DFT results

[r2SCAN with HSE06 band edges] ZnWO4 in P2/c, Nb on W's site (remark: further charges may be stable): zero phonon line (electron capture at charge 0) = 3.53 eV, relaxation energy (electron capture at charge 0) = 1.05 eV, mean phonon energy (electron capture at charge 0) = 51 meV, lower bound on the Huang Rhys factor (electron capture at charge 0) = 20.4, classical barrier to nonradiative capture (electron capture at charge 0) = 1.47 eV, emission peak if radiative (electron capture at charge 0) = 2.48 eV
[r2SCAN with HSE06 band edges] magnesium zinc sulfide (MgZn2S3) in Imm2, Zn vacancy (V_Zn) (remark: further charges may be stable): zero phonon line (electron capture at charge -1) = 2.04 eV, relaxation energy (electron capture at charge -1) = 0.55 eV, mean phonon energy (electron capture at charge -1) = 28 meV, lower bound on the Huang Rhys factor (electron capture at charge -1) = 19.6, classical barrier to nonradiative capture (electron capture at charge -1) = 1.00 eV, emission peak if radiative (electron capture at charge -1) = 1.49 eV
[PBE0] indium gallium zinc oxide (InGaZnO4) in P2/m, indium–oxygen divacancy (V_In–V_O), an ordered alloy: transition level above valence band (0/-1) = 1.47 eV
[r2SCAN+rVV10 with HSE06 band edges] Ba3P2Se8 in P2_1/c, substitutional Sr on the Ba site (Sr_Ba), site 4e at 0.42 0.52 0.33, in the growth that favours it most: formation energy with Fermi level at valence band top (charge +1) = 0.32 eV, formation energy with Fermi level at valence band top (charge 0) = 0.38 eV
[r2SCAN with HSE06 band edges] barium tin oxide (Ba2Sn3O8) in C2/m, substitutional K on the Ba site (K_Ba): transition level above valence band (0/-1) = 1.16 eV, transition level below conduction band (0/-1) = 2.70 eV
[r2SCAN with HSE06 band edges] Ca3Ge2As4 in P2_1/c, Ge vacancy (V_Ge), site 4e at 0.21 0.63 0.03, in the growth that favours it most (remark: further charges may be stable): formation energy with Fermi level at valence band top (charge +2) = 0.68 eV, formation energy with Fermi level at valence band top (charge 0) = 1.43 eV, formation energy with Fermi level at valence band top (charge -1) = 2.83 eV, formation energy with Fermi level at valence band top (charge -2) = 3.58 eV, formation energy with Fermi level at valence band top (charge -3) = 4.06 eV, formation energy with Fermi level at valence band top (charge -4) = 5.14 eV
[HSE06] M-fergusonite NbLuO4, substitutional Ni on the Nb site (Ni_Nb) (remark: further charges may be stable): transition level above valence band (+2/+1) = 1.31 eV, transition level below conduction band (+2/+1) = 3.92 eV, transition level above valence band (+1/-2) = 1.41 eV, transition level below conduction band (+1/-2) = 3.82 eV, transition level above valence band (-2/-3) = 2.85 eV, transition level below conduction band (-2/-3) = 2.38 eV
[HSE06] monoclinic ZrO2, migration of the C_O–V_O pair, neutral: migration barrier (along [0 1 0]) = 2.53 eV, top of the highest hop in which the guest moves = 2.53 eV
[HSE06] bismuth indium sulfide (BiInS3) in P2_1/m, substitutional Er on the Bi site (Er_Bi) (remark: further charges may be stable; 4f levels left out): transition level above valence band (+2/0) = 0.27 eV, transition level below conduction band (+2/0) = 1.70 eV
[HSE06] alpha-Ge, As–C defect pair (As_Ge–C_Ge): transition level above valence band (+1/0) = 0.39 eV, transition level below conduction band (+1/0) = 0.36 eV, transition level above valence band (0/-1) = 0.58 eV, transition level below conduction band (0/-1) = 0.17 eV
[r²SCAN] zinc-blende GaSb in F-43m, Be–vacancy defect pair (Be_Ga–V_Sb) (remark: the host may rearrange around Be_Ga–v_Sb(-2)): metastable transition level above valence band (-1/-2) = 0.27 eV
[HSE06] indium chromium titanium fluoride (In2CrTiF8) in P-1, (010) face, terminated by a half-occupied layer of In, with 2 F beneath, from the bulk band edges: electron affinity = 2.35 eV
[r²SCAN] cuprite Cu2O, interstitial Cl diffusion, -1 charge state (remark: The lowest form's or the saddle's largest moves, in the smaller cell and then in HSE06, add up to over 0.8 Å, so HSE06's value is less sure): migration barrier (in all three dimensions) = 0.12 eV
[r2SCAN+U] mullite-type Ga2Fe2Bi2O9, (010) face, Bi-terminated, with 2 O and Ga beneath: surface energy = 0.78 J/m2
[r2SCAN with HSE06 band edges] MgSO4 in Cmcm, Li on Mg's site, in the growth that favours it most (remark: further charges may be stable): formation energy with Fermi level at valence band top (charge +1) = 1.98 eV, formation energy with Fermi level at valence band top (charge 0) = 1.07 eV, formation energy with Fermi level at valence band top (charge -1) = 2.96 eV
[r²SCAN] LaSbO4 in P2_1/c: volume = 14.8 Å³/atom